Relaxed structures from a DFT study of interstitial Hf at the 30° Shockley partial in Si (Fd-3m)

They can include metastable forms and reference structures, such as a clean host or a free molecule. Learned potentials proposed many of the starting structures, and made any amorphous part.

The defect in the dipole's cell (HfSi576, charge -1, net moment 1 μB), relaxed in r2SCAN:
577
Lattice="20.5541 -18.8822 0.9265 19.5229 18.8822 -0.7957 0 0 15.3992" pbc="T T T"
Si 11.987 6.649 -0.265
Si 11.998 9.028 -0.307
Si 27.568 9.823 -0.267
Si 25.376 6.682 -0.18
Si 25.359 9.028 -0.188
Si 14.237 9.812 -0.197
Si 14.267 12.179 -0.174
Si 16.55 3.533 -0.083
Si 23.22 3.536 -0.073
Si 16.5 5.889 -0.149
Si 23.169 5.888 -0.128
Si 18.724 6.67 -0.123
Si 18.708 9.026 -0.138
Si 20.931 9.809 -0.136
Si 20.942 12.166 -0.107
Si 16.508 12.957 -0.113
Si 23.161 12.952 -0.135
Si 23.198 15.308 -0.07
Si 21.014 2.743 -0.046
Si 16.569 15.316 -0.041
Si 18.81 16.108 -0.021
Si 12.381 -0.412 0.142
Si 18.914 -0.398 0.086
Si 14.552 0.388 0.071
Si 21.118 0.389 0.069
Si 12.425 -2.78 0.266
Si 25.758 -2.748 0.263
Hf 30.333 -1.103 0.254
Si 28.073 -6.657 0.407
Si 10.29 -6.036 0.433
Si 10.287 -3.728 0.435
Si 30.335 -5.921 0.536
Si 8.051 -6.728 0.553
Si 30.488 -3.593 0.668
Si 5.882 -2.772 0.668
Si 5.956 -0.391 0.845
Si 32.701 -2.755 0.879
Si 3.792 0.412 0.934
Si 39.557 -0.406 1.062
Si 32.779 -0.347 1.089
Si 37.366 0.397 1.102
Si 4.067 2.767 1.158
Si 6.335 3.533 1.241
Si 6.379 5.898 1.32
Si 33.1 3.579 1.412
Si 33.125 5.925 1.464
Si 8.629 6.65 1.522
Si 28.699 6.709 1.605
Si 28.688 9.049 1.628
Si 10.887 9.827 1.601
Si 9.188 -0.625 1.716
Si 10.951 2.694 1.681
Si 30.889 2.829 1.678
Si 13.138 5.878 1.686
Si 26.5 5.897 1.728
Si 15.36 9.03 1.741
Si 24.252 9.804 1.748
Si 24.342 2.746 1.849
Si 13.175 3.516 1.765
Si 26.538 3.544 1.769
Si 19.841 5.883 1.811
Si 15.368 6.669 1.761
Si 22.058 6.667 1.799
Si 22.037 9.019 1.786
Si 17.592 9.811 1.785
Si 17.612 12.171 1.814
Si 24.255 12.152 1.772
Si 19.841 12.956 1.828
Si 24.476 0.393 1.946
Si 17.678 2.744 1.865
Si 19.894 3.528 1.869
Si 19.895 15.313 1.898
Si 22.119 16.11 1.879
Si 15.598 -0.402 2.044
Si 22.271 -0.399 1.986
Si 28.638 -0.346 2.011
Si 11.248 0.368 2.038
Si 17.802 0.391 2.008
Si 17.966 -16.116 2.082
Si 20.191 -15.318 2.069
Si 20.241 -12.961 2.145
Si 20.179 -3.536 2.117
Si 15.727 -2.756 2.13
Si 22.395 -2.751 2.125
Si 15.814 -12.17 2.194
Si 22.472 -12.174 2.165
Si 15.819 -9.819 2.224
Si 22.491 -9.813 2.196
Si 18.036 -9.031 2.189
Si 24.725 -9.031 2.248
Si 18.016 -6.677 2.179
Si 24.719 -6.665 2.227
Si 13.572 -5.909 2.241
Si 20.233 -5.891 2.172
Si 13.53 -3.556 2.192
Si 26.932 -3.507 2.218
Si 11.387 -9.07 2.343
Si 26.953 -5.871 2.313
Si 9.173 -2.885 2.326
Si 29.205 -9.849 2.41
Si 11.377 -6.731 2.368
Si 29.172 -2.703 2.404
Si 30.813 0.584 2.36
Si 31.468 -6.679 2.503
Si 6.945 -5.957 2.497
Si 6.965 -3.618 2.543
Si 33.713 -5.898 2.669
Si 7.259 0.367 2.693
Si 33.816 -3.532 2.786
Si 36.055 -2.765 2.836
Si 2.722 -0.404 2.853
Si 0.532 0.401 2.901
Si 36.213 -0.397 2.989
Si 34.015 0.409 3.055
Si 7.48 2.708 3.149
Si 34.186 2.771 3.298
Si 32.026 6.705 3.413
Si 9.75 3.434 3.538
Si 9.755 5.825 3.481
Si 29.785 6.018 3.544
Si 29.781 3.71 3.553
Si 11.992 6.644 3.587
Si 12 9.021 3.551
Si 27.583 9.806 3.581
Si 14.318 2.735 3.731
Si 27.634 2.795 3.71
Si 16.494 5.884 3.702
Si 23.179 5.883 3.72
Si 18.719 6.667 3.727
Si 25.39 6.674 3.664
Si 18.707 9.024 3.711
Si 25.368 9.024 3.659
Si 14.236 9.814 3.656
Si 20.93 9.81 3.713
Si 14.259 12.184 3.68
Si 20.948 12.167 3.74
Si 16.502 12.958 3.741
Si 23.17 12.957 3.712
Si 21.023 2.742 3.802
Si 16.542 3.526 3.769
Si 23.231 3.529 3.774
Si 16.579 15.318 3.829
Si 23.22 15.313 3.775
Si 18.808 16.109 3.844
Si 18.954 -0.397 3.924
Si 25.501 -0.401 3.931
Si 21.157 0.39 3.906
Si 27.66 0.438 3.947
Si 21.276 -16.114 3.988
Si 16.877 -15.318 4.03
Si 23.519 -15.319 4.016
Si 19.056 -2.751 4.03
Si 12.23 -0.43 4.047
Si 14.441 0.385 3.951
Si 16.914 -12.962 4.102
Si 23.577 -12.96 4.093
Si 19.134 -12.173 4.078
Si 19.146 -9.816 4.111
Si 21.37 -9.032 4.118
Si 21.353 -6.675 4.105
Si 16.903 -5.895 4.105
Si 23.58 -5.894 4.137
Si 16.849 -3.542 4.054
Si 23.533 -3.536 4.069
Si 12.417 -2.777 4.122
Si 25.758 -2.745 4.11
Si 25.819 -12.185 4.162
Si 12.508 -9.844 4.238
Si 25.847 -9.817 4.186
Si 14.712 -9.035 4.159
Si 14.694 -6.685 4.153
Si 28.087 -9.037 4.307
Si 28.099 -6.658 4.264
Si 10.247 -5.918 4.289
Si 10.228 -3.557 4.297
Si 30.369 -3.47 4.332
Si 8.048 -6.729 4.404
Si 30.34 -5.852 4.384
Si 5.924 -2.791 4.51
Si 6.137 -0.429 4.632
Si 32.644 -2.731 4.671
Si 3.93 0.394 4.737
Si 30.875 0.581 4.773
Si 39.469 -0.401 4.93
Si 32.956 -0.395 5
Si 37.262 0.401 4.977
Si 4.086 2.758 4.997
Si 6.349 3.522 5.075
Si 33.12 3.606 5.247
Si 6.387 5.89 5.161
Si 33.133 5.944 5.319
Si 30.918 2.851 5.382
Si 8.633 6.648 5.367
Si 10.881 9.834 5.448
Si 10.925 2.68 5.546
Si 13.129 5.866 5.541
Si 28.694 6.717 5.506
Si 28.687 9.054 5.504
Si 13.16 3.499 5.62
Si 26.525 3.554 5.64
Si 26.493 5.906 5.592
Si 15.362 6.66 5.612
Si 22.059 6.665 5.643
Si 15.359 9.023 5.589
Si 22.037 9.018 5.632
Si 17.591 9.807 5.633
Si 24.251 9.804 5.591
Si 24.252 12.15 5.622
Si 17.682 2.744 5.709
Si 24.332 2.746 5.714
Si 19.896 3.529 5.714
Si 19.843 5.882 5.657
Si 17.615 12.166 5.659
Si 19.845 12.955 5.673
Si 19.911 15.312 5.745
Si 22.134 16.112 5.722
Si 15.631 -0.403 5.849
Si 28.954 -0.386 5.763
Si 17.826 0.392 5.828
Si 17.947 -16.117 5.942
Si 20.178 -15.32 5.926
Si 22.236 -0.402 5.866
Si 24.427 0.392 5.851
Si 20.233 -12.962 5.997
Si 15.821 -12.161 6.042
Si 22.464 -12.174 6.017
Si 22.487 -9.814 6.047
Si 18.037 -9.028 6.041
Si 18.014 -6.675 6.033
Si 20.231 -5.892 6.024
Si 13.534 -3.559 6.04
Si 20.176 -3.537 5.968
Si 15.729 -2.756 5.969
Si 22.393 -2.755 5.975
Si 11.096 0.348 5.987
Si 15.821 -9.812 6.075
Si 24.721 -9.033 6.098
Si 24.716 -6.671 6.077
Si 13.577 -5.912 6.083
Si 26.921 -3.518 6.073
Si 11.388 -9.074 6.168
Si 11.38 -6.736 6.168
Si 26.951 -5.884 6.159
Si 29.16 -2.713 6.17
Si 29.205 -9.852 6.258
Si 31.453 -6.669 6.343
Si 9.149 -2.875 6.303
Si 6.94 -5.96 6.351
Si 6.95 -3.623 6.421
Si 33.696 -5.899 6.526
Si 33.74 -3.53 6.612
Si 2.772 -0.4 6.641
Si 7.102 0.396 6.643
Si 36.003 -2.766 6.678
Si 0.573 0.402 6.698
Si 36.152 -0.399 6.908
Si 9.149 -0.622 6.958
Si 33.943 0.421 7.011
Si 7.453 2.726 7.019
Si 34.155 2.781 7.156
Si 9.748 5.831 7.335
Si 32.026 6.712 7.268
Si 9.736 3.443 7.394
Si 29.845 3.536 7.389
Si 29.828 5.899 7.387
Si 11.988 6.647 7.438
Si 11.996 9.025 7.396
Si 27.568 9.824 7.433
Si 25.372 6.689 7.512
Si 25.358 9.033 7.507
Si 14.235 9.81 7.502
Si 14.262 12.177 7.523
Si 14.331 2.734 7.577
Si 27.65 2.767 7.555
Si 16.55 3.531 7.616
Si 23.215 3.534 7.628
Si 16.5 5.887 7.55
Si 23.167 5.887 7.572
Si 18.724 6.668 7.576
Si 18.709 9.024 7.56
Si 20.932 9.808 7.562
Si 20.944 12.165 7.59
Si 16.505 12.953 7.584
Si 23.163 12.953 7.561
Si 23.206 15.308 7.629
Si 27.821 0.418 7.681
Si 21.009 2.743 7.654
Si 16.566 15.313 7.659
Si 18.809 16.108 7.679
Si 21.288 -16.114 7.829
Si 12.382 -0.412 7.842
Si 18.909 -0.398 7.786
Si 25.615 -0.398 7.751
Si 14.553 0.387 7.771
Si 21.111 0.39 7.768
Si 16.858 -15.319 7.889
Si 23.53 -15.322 7.855
Si 23.581 -12.963 7.936
Si 19.13 -12.175 7.931
Si 16.837 -3.54 7.903
Si 23.53 -3.535 7.918
Si 19.042 -2.752 7.877
Si 16.907 -12.962 7.956
Si 25.824 -12.191 8.006
Si 19.146 -9.818 7.961
Si 25.847 -9.822 8.034
Si 14.707 -9.037 8.011
Si 21.37 -9.032 7.969
Si 14.683 -6.687 8.006
Si 21.355 -6.675 7.954
Si 16.892 -5.894 7.956
Si 23.581 -5.893 7.985
Si 12.425 -2.78 7.965
Si 25.758 -2.748 7.959
Si 12.492 -9.823 8.091
Si 28.09 -6.66 8.114
Si 10.291 -6.037 8.132
Si 10.288 -3.728 8.134
Si 28.086 -9.04 8.156
Si 30.326 -5.838 8.226
Si 30.326 -3.446 8.175
Si 8.051 -6.726 8.252
Si 5.888 -2.772 8.367
Si 32.603 -2.724 8.537
Si 5.961 -0.391 8.535
Si 3.799 0.413 8.62
Si 39.558 -0.406 8.749
Si 37.366 0.397 8.793
Si 4.069 2.767 8.855
Si 6.336 3.533 8.94
Si 32.826 -0.379 8.957
Si 6.379 5.897 9.019
Si 33.114 3.603 9.128
Si 33.133 5.943 9.173
Si 8.629 6.65 9.222
Si 28.699 6.716 9.308
Si 28.689 9.054 9.329
Si 10.878 9.843 9.292
Si 9.188 -0.625 9.414
Si 10.952 2.694 9.381
Si 30.907 2.866 9.363
Si 13.139 5.875 9.386
Si 26.492 5.923 9.422
Si 15.361 9.027 9.438
Si 24.251 9.81 9.443
Si 13.176 3.514 9.465
Si 26.526 3.58 9.462
Si 19.839 5.883 9.51
Si 15.369 6.666 9.459
Si 22.056 6.669 9.497
Si 22.037 9.021 9.484
Si 17.593 9.809 9.482
Si 17.614 12.168 9.509
Si 24.255 12.156 9.47
Si 19.843 12.954 9.523
Si 17.676 2.743 9.565
Si 24.339 2.752 9.55
Si 19.891 3.529 9.569
Si 19.9 15.311 9.593
Si 22.125 16.11 9.575
Si 15.596 -0.402 9.745
Si 22.261 -0.397 9.686
Si 28.828 -0.372 9.68
Si 11.248 0.368 9.738
Si 17.798 0.391 9.708
Si 24.465 0.397 9.653
Si 17.965 -16.117 9.784
Si 20.19 -15.319 9.769
Si 20.24 -12.962 9.845
Si 20.166 -3.536 9.809
Si 15.726 -2.756 9.829
Si 22.378 -2.751 9.812
Si 15.821 -12.161 9.898
Si 22.47 -12.177 9.864
Si 15.822 -9.812 9.925
Si 22.488 -9.817 9.896
Si 18.037 -9.028 9.889
Si 24.72 -9.037 9.947
Si 18.015 -6.675 9.878
Si 24.709 -6.675 9.927
Si 13.572 -5.908 9.941
Si 20.231 -5.89 9.87
Si 13.529 -3.554 9.892
Si 26.901 -3.523 9.93
Si 11.389 -9.067 10.045
Si 26.941 -5.886 10.01
Si 9.175 -2.884 10.026
Si 29.128 -2.704 10.033
Si 30.903 0.601 9.964
Si 29.203 -9.85 10.11
Si 11.377 -6.729 10.069
Si 31.45 -6.655 10.185
Si 6.946 -5.955 10.197
Si 6.968 -3.617 10.244
Si 33.703 -5.907 10.366
Si 33.748 -3.544 10.448
Si 7.257 0.366 10.391
Si 36.019 -2.776 10.516
Si 2.741 -0.404 10.538
Si 0.559 0.401 10.581
Si 36.303 -0.42 10.712
Si 34.137 0.38 10.801
Si 7.48 2.707 10.848
Si 34.203 2.758 11.001
Si 32.03 6.714 11.12
Si 9.75 3.434 11.237
Si 9.755 5.826 11.18
Si 29.791 6.023 11.244
Si 11.997 9.027 11.24
Si 29.795 3.716 11.253
Si 11.991 6.647 11.283
Si 27.583 9.809 11.282
Si 14.317 2.734 11.432
Si 27.627 2.841 11.388
Si 16.494 5.884 11.402
Si 23.177 5.889 11.419
Si 18.719 6.668 11.428
Si 25.383 6.692 11.36
Si 18.707 9.025 11.411
Si 25.364 9.037 11.357
Si 14.236 9.811 11.351
Si 20.931 9.811 11.412
Si 14.261 12.178 11.374
Si 20.948 12.168 11.439
Si 16.504 12.952 11.435
Si 23.17 12.956 11.412
Si 27.663 0.499 11.519
Si 21.02 2.745 11.501
Si 16.542 3.526 11.47
Si 23.227 3.535 11.475
Si 16.566 15.31 11.509
Si 23.221 15.313 11.475
Si 18.805 16.107 11.528
Si 18.95 -0.396 11.624
Si 25.52 -0.388 11.625
Si 21.151 0.392 11.606
Si 21.283 -16.114 11.684
Si 16.886 -15.318 11.735
Si 23.523 -15.318 11.714
Si 19.055 -2.749 11.729
Si 12.228 -0.43 11.748
Si 14.44 0.385 11.652
Si 16.918 -12.961 11.804
Si 23.579 -12.959 11.792
Si 19.137 -12.173 11.779
Si 19.146 -9.816 11.811
Si 21.369 -9.032 11.817
Si 21.349 -6.675 11.804
Si 16.904 -5.893 11.805
Si 23.572 -5.891 11.833
Si 16.849 -3.541 11.754
Si 23.5 -3.534 11.755
Si 12.419 -2.776 11.823
Si 25.713 -2.742 11.796
Si 25.821 -12.183 11.861
Si 12.511 -9.836 11.941
Si 25.846 -9.815 11.886
Si 14.715 -9.03 11.861
Si 14.695 -6.682 11.854
Si 28.087 -9.033 12.006
Si 28.094 -6.653 11.962
Si 10.247 -5.915 11.99
Si 10.229 -3.554 11.998
Si 30.334 -3.432 12.016
Si 8.048 -6.726 12.104
Si 30.33 -5.826 12.073
Si 5.924 -2.79 12.21
Si 6.136 -0.428 12.332
Si 32.632 -2.739 12.374
Si 3.93 0.394 12.437
Si 30.96 0.589 12.436
Si 39.54 -0.408 12.618
Si 33.024 -0.414 12.704
Si 37.363 0.394 12.667
Si 4.087 2.759 12.696
Si 6.35 3.523 12.774
Si 33.131 3.594 12.95
Si 6.388 5.891 12.86
Si 33.139 5.935 13.019
Si 30.929 2.843 13.087
Si 8.634 6.651 13.066
Si 10.884 9.839 13.139
Si 10.924 2.68 13.246
Si 13.128 5.868 13.238
Si 28.696 6.717 13.207
Si 28.689 9.055 13.203
Si 28.917 -0.361 13.311
Si 13.159 3.501 13.319
Si 26.521 3.584 13.323
Si 26.487 5.926 13.284
Si 15.362 6.662 13.311
Si 22.059 6.668 13.344
Si 15.358 9.025 13.288
Si 22.036 9.02 13.333
Si 17.591 9.807 13.333
Si 24.251 9.804 13.295
Si 24.251 12.151 13.325
Si 17.682 2.745 13.411
Si 24.336 2.753 13.408
Si 19.897 3.53 13.416
Si 19.843 5.884 13.357
Si 17.615 12.167 13.359
Si 19.845 12.955 13.373
Si 19.903 15.312 13.438
Si 22.129 16.111 13.419
Si 17.826 0.393 13.53
Si 24.435 0.399 13.542
Si 17.966 -16.12 13.64
Si 20.189 -15.317 13.624
Si 15.631 -0.402 13.55
Si 22.241 -0.398 13.561
Si 20.239 -12.96 13.697
Si 15.825 -12.161 13.743
Si 22.468 -12.171 13.717
Si 22.488 -9.812 13.746
Si 18.039 -9.028 13.741
Si 18.015 -6.674 13.733
Si 20.232 -5.89 13.724
Si 13.536 -3.558 13.741
Si 20.174 -3.535 13.668
Si 26.856 -3.504 13.742
Si 15.733 -2.756 13.672
Si 22.388 -2.75 13.675
Si 11.093 0.348 13.688
Si 15.823 -9.812 13.776
Si 24.721 -9.029 13.797
Si 24.711 -6.666 13.773
Si 13.578 -5.91 13.784
Si 26.942 -5.871 13.85
Si 29.024 -2.634 13.758
Si 11.389 -9.07 13.869
Si 11.381 -6.733 13.869
Si 29.206 -9.847 13.956
Si 31.464 -6.659 14.02
Si 9.148 -2.873 14.004
Si 6.939 -5.959 14.052
Si 6.948 -3.622 14.122
Si 33.711 -5.901 14.222
Si 33.755 -3.536 14.307
Si 2.782 -0.401 14.35
Si 7.096 0.396 14.347
Si 36.02 -2.769 14.364
Si 0.588 0.4 14.41
Si 36.255 -0.412 14.569
Si 9.145 -0.621 14.66
Si 34.075 0.387 14.665
Si 7.451 2.726 14.719
Si 34.172 2.756 14.849
Si 9.748 5.832 15.034
Si 32.026 6.709 14.962
Si 9.734 3.444 15.093
Si 29.853 3.525 15.093
Si 29.83 5.891 15.086
Si 27.646 2.792 15.223
Si 27.805 0.46 15.324
Si 14.331 2.735 15.277
Si 25.624 -0.403 15.436
Si 21.293 -16.114 15.53
Si 16.865 -15.324 15.583
Si 23.532 -15.322 15.556
Si 23.583 -12.962 15.636
Si 19.133 -12.175 15.63
Si 16.842 -3.539 15.606
Si 23.531 -3.528 15.62
Si 19.049 -2.751 15.582
Si 16.911 -12.966 15.654
Si 25.825 -12.19 15.705
Si 19.148 -9.817 15.661
Si 25.846 -9.82 15.733
Si 14.707 -9.038 15.71
Si 21.372 -9.03 15.669
Si 14.684 -6.687 15.706
Si 21.358 -6.672 15.654
Si 16.894 -5.894 15.657
Si 23.584 -5.886 15.685
Si 12.493 -9.826 15.789
Si 28.085 -9.039 15.855
